Simulation summary

crystal & case & method & remark & XPS chemical shift of Ti 2p3/2 from the substrate component [eV] \\
\hline
TiO2(101) (anatase, clean surface) & surface Ti atom (bonded to 5 O, and to N of the adsorbate; 0.7 Å below the adsorbate-free surface's top heavy atom) beside intact adsorbed HNMe2, surface concentration Γ = 0.86 nm⁻² & PBEsol ΔSCF on r2SCAN+rVV10 geometries & less sure for a transition metal in a compound & -0.06 \\
pristine TiN (100) facet & surface Ti atom (bonded to 5 N, and to In of the adsorbate; 0.1 Å below the adsorbate-free surface's top heavy atom) beside the adsorbed product of the step InMe3 → InMe2* + Me*, surface concentration Γ = 0.86 nm⁻² & RPBE ΔSCF on r2SCAN+rVV10 geometries & its lab check passed, but had no case like this; the product may have lower forms & -0.03 \\